Computed values

HSE06 run on L21 TiFe₂Ge finished: calculated band gap = 1.8 eV
HSE06 run on Fe₂As₂TeSe (#2) finished: calculated band gap = 1.5 eV
HSE06 run on nickel lead germanide Ni₅PbGe (#123), at the lattice parameters of Pt₅PbGe finished: calculated band gap = 0.0 eV
HSE06@PBE run on BAlN₂ (#29), -1.5% (001) biaxial strain finished: calculated band gap = 6.1 eV
HSE06 run on zirconium chromium aluminum nitride Zr₄CrAlN₂ (#187) (remark: doubtful) finished: calculated band gap = 0.0 eV
HSEsol run on WHfSSe₂Te (#156) finished: calculated band gap = 0.0 eV
B3PW91 run on CCl3F3Sn (C2/m) finished: calculated band gap = 5.6 eV
rVV10 run on Pb₂GeCl₆ (#166) finished: calculated band gap = 2.3 eV
HSE06 run on cesium potassium gallium fluoride Cs₂KGaF₆ (#225) finished: calculated band gap = 8.7 eV
rev-vdW-DF2 run on C₄H₃RuO₄P (#9) finished: calculated band gap = 3.1 eV
mTASK run on Bi₃SbSeTe₅ (#6), -0.5% (001) biaxial strain finished: calculated band gap = 0.9 eV
HSE06 run on MoPtGa intermetallic (#65) (remark: doubtful: it relaxed to a cell whose proportions differ from the given one's by over 8%) finished: calculated band gap = 0.0 eV